1. wurtzite AlN (P63mc), Ti on Al's site, charge -1, spin 1, about C3v symmetry, nucleus: Al with 4 N at 1.89 to 1.93 Å, 4.73 Å from the atom with the most spin: PBEsol on HSE06 geometries (remark: the isotropic part lacks core polarization) ²⁷Al isotropic hyperfine coupling constant -0.69 MHz, ²⁷Al anisotropic hyperfine constant b (A∥ = a + 2b) 0.01 MHz